Calculated properties

Crystal	Space group	Case	Theory	Remark	Result
monoclinic P21/c Hf$_{0.5}$Zr$_{0.5}$O$_2$ co-doped with Ge (6.25%) and Ti (6.25%) on the cation sublattice	-	stress-free, one quasi-random Hf14Zr14Ge2Ti2O64 cell	r2SCAN+rVV10	not checked against measurements	shortest lattice parameter of the pseudocubic cell 5.081 Å; second-longest pseudocubic lattice parameter 5.125 Å; maximum pseudocubic lattice parameter 5.309 Å
gas-phase DEA channel CH$_2$(SiH$_3$)$_2$ + e⁻ → CH$_2$SiH$_3$ + SiH$_3$⁻	-	parent molecule: 1,3-disilapropane	PBE0-D3(BJ)//ωB97X-D3(BJ)	not checked against measurements	0 K thermochemical threshold energy 2.28 eV
HexSH adsorbed on bare RuO2(110)	-	coverage 0.85 per nm², intact	rev-vdW-DF2	the same calculation in r2SCAN+rVV10 missed its lab check; at best metastable, as a reacted form is lower in r2SCAN+rVV10	adsorption energy, defined as E(adsorbate/surface) − E(surface) − E(free adsorbate) -2.38 eV
4H-silicon carbide	P6$_3$mc, No. 186	Co on the Si site, on the hexagonal site of Si, net spin 1 μB at charge 0 and 2 μB at charge -1, in a metastable form at charge -1	HSE06	such barriers missed their lab check, and real ones can be far lower	activation barrier for capture of an electron at charge 0, Marcus model 1.71 eV; Marcus barrier for hole capture in charge state -1 0.65 eV
substrate-free ZrO$_2$ film with a thickness of 16 cation layers, cut parallel to the (101) plane of the polar Pca21 crystal	-	polar axis c, bare, faces named by its polarization as cut	r2SCAN+rVV10	not checked against measurements; the film left that phase as it relaxed, and what it became depends on the search	slab energy in excess of the bulk crystal divided by the total area of both surfaces 2.134 J m⁻²; ΔE vs. bulk monoclinic (P21/c) 343.4 meV per cation; ΔE$_{vac}$ (P+ surface minus P− surface) 0.00 eV
gas-phase DI channel e⁻ + MoFCl$_2$ → 2e⁻ + MoFCl⁺ + Cl	-	-	B2GP-PLYP-D3(BJ)//ωB97X-D3(BJ)	not checked against measurements	0 K thermochemical threshold energy 12.75 eV
Si$_{40}$C$_{44}$H$_{60}$ model of a-SiC:H at 42 at% H	-	reaction Si-Si + HCl → Si-Cl + H-Si of one molecule with one Si-Si bond, at one 2.39 Å bond picked as typical, with the attacked Si bonded to 1 H, 2 C and 1 Si, and the leaving Si to 2 C and 2 Si at angles of 95°, 115° and 130° to the bond	r2SCAN+rVV10	this method missed its lab check on reaction energies; the glass is a bond-switching model	energy of reaction from the separated gas molecule and glass, negative when energetically favored 0.32 eV
reaction Al(acac)(CH3)* → Al(acac)* + CH3* on Cu(111)	-	acac: acetylacetonate	harmonic transition-state theory on RPBE//rev-vdW-DF2	-	log₁₀ of the forward rate constant k$_f$ (s⁻¹) at 200 °C 1.1; log₁₀ of the forward rate constant k$_f$ (s⁻¹) at 300 °C 3.0; log₁₀ of the forward rate constant k$_f$ (s⁻¹) at 400 °C 4.4; log10(k$_{rev}$/s⁻¹) at 300 °C, per site at unit coverages 10.2